Compound & Symmetry & Method & Calculated smallest direct gap [eV] \\
\hline
KNaHfF$_{6}$ & P312 & DD-PBE0 & 13.65 \\